Computed values

According to PET-OMat-S (machine-learned potential), the (10-10) facet of AlIrLu [#189] (d_slab = 17.9 Å) has a surface energy of 1.4 J/m^2. At the HSE06 level, the (110) facet of GaNbPd [#107] (d_slab = 8.2 Å) (remark: doubtful: it includes the strain energy of another functional's geometry) shows a surface energy of 1.9 J/m^2.